Calculated properties

r²SCAN run on W4Rb4O13 (space group P4/mmm) finished: formation energy = -2.27 eV per atom
r²SCAN run on ZrScN2 (space group R-3m) finished: formation energy = -2.10 eV per atom
r2SCAN+rVV10 run on IrMgAc2 (space group Fm-3m) finished: formation energy = -0.19 eV per atom
r2SCAN+rVV10 run on Mo2SnO8 (space group P-31c) finished: formation energy = -2.00 eV per atom
r²SCAN run on SnGaW (space group P4/nmm) finished: formation energy = 0.29 eV per atom
r²SCAN run on AgIr2P2Br (space group I4/mmm) finished: formation energy = -0.48 eV per atom
r²SCAN run on Ta2Ge2C (space group P-3m1) finished: formation energy = -0.17 eV per atom
r²SCAN run on Be2AsI (space group I-42d) finished: formation energy = -0.27 eV per atom
r²SCAN run on Sn4ZnPd9Sc5 (space group I-4) finished: formation energy = -0.87 eV per atom
r2SCAN+rVV10 run on BeHf8NaTe4 (space group I-4) finished: formation energy = -0.40 eV per atom
r²SCAN run on Be8CaC3N2 (space group P-3m1) finished: formation energy = -0.61 eV per atom
r²SCAN run on Sn2Hf4N3 (space group C2/m) finished: formation energy = -1.28 eV per atom
r²SCAN run on VCu2RbS4 (space group Ama2) finished: formation energy = -0.99 eV per atom
r²SCAN run on Rb4Nb4Mo3O14 (space group P-6) finished: formation energy = -2.42 eV per atom
r²SCAN run on BiCe11O24 (space group P2/m) finished: formation energy = -3.48 eV per atom
r²SCAN run on Er3SmS6 (space group P21/m) finished: formation energy = -2.42 eV per atom
HSE06+D3 run on P2O3 (space group P21) finished: formation energy = -1.69 eV per atom; vs experiment: P4O6 (P21/m): formation enthalpy -1640.1 kJ/mol (derived using P4O10 formation enthalpy of -2983.1 kJ/mol)
r²SCAN run on AlBeFe4Ti2 (space group P4/mmm) finished: formation energy = -0.11 eV per atom
r²SCAN run on rutile VO2 (space group P42/mnm), no spin finished: formation energy = -2.55 eV per atom; vs experiment: VO2 (tetragonal, P42/mnm): formation enthalpy -713 kJ/mol
MS2 run on Be2CuPt (space group Fm-3m) finished: formation energy = -0.47 eV per atom
r2SCAN+rVV10 run on Ga3In3Zn4As6Te4 (space group P1) finished: formation energy = -0.41 eV per atom
r2SCAN+rVV10 run on KB5C (space group P31) finished: formation energy = -0.18 eV per atom
r²SCAN run on Rh2SmGe2 (space group I4/mmm) finished: formation energy = -0.97 eV per atom
r²SCAN run on Zr2PbC (space group P63/mmc) finished: formation energy = -0.79 eV per atom
r²SCAN run on double perovskite IrMgLa2O6 finished: formation energy = -2.77 eV per atom
GGA-PBEsol run on Ag2RbSe2 (space group P4/mmm) finished: formation energy = -0.43 eV per atom
r2SCAN+rVV10 run on PbO (space group Aem2) finished: formation energy = -1.25 eV per atom; vs experiment: PbO (red, II, P4/nmm): formation enthalpy -52.4 kcal/mol
r2SCANh run on Sn7AlGa15NiO40 (space group P1) finished: formation energy = -1.92 eV per atom
r²SCAN run on Pt2Nb14N13 (space group R-3m) finished: formation energy = -1.23 eV per atom
r²SCAN run on CrAlCaO4 (space group P21/m) finished: formation energy = -3.01 eV per atom
HSE run on BiLiO3 (space group Pccn) finished: formation energy = -1.17 eV per atom
r²SCAN run on RaSiC3 (space group P6/mmm) finished: formation energy = -0.16 eV per atom